Calculated properties

| compound | space group | case | functional | computed energy band gap [eV] |
|---|---|---|---|---|
| Cs2PtF6 | P-3m1 | +0.75% shear strain between [1-100] and [11-20] | B3LYP | 5.0 |
| Co2PtGa3 | P4/mmm | on the lattice of Ru2PtGa3 | PBEsol | 0.0 |
| CrPSe4 | C2/m | - | BEEF-vdW | 0.0 |
| MgBeSi2As4 | I-4 | -2% biaxial strain parallel to (001) | HSE06 | 1.8 |
| EuFCl | P4/nmm | uniaxial [001] strain of +1% | HSE06 | 2.6 |
| Pb4Bi4Se5Te5 | Pm | +2.4% biaxial strain parallel to (001) | rev-vdW-DF2 | 0.4 |
| HfZrTaNbSn2 | Ama2 | - | rev-vdW-DF2 | 0.0 |
| C10H10I4N2Pt | C2/m | - | mBEEF | 0.5 |
| TiMoCo4Ag2 | P-4m2 | - | HISS | 0.0 |
| Pb3Sn3S2Te4 | P4mm | - | PBEsol | 0.0 |
| CS2 | P42/mnm | - | TASK | 3.9 |
| Hf3VTe8 | R-3m | - | r²SCAN+D3(BJ) | 0.0 |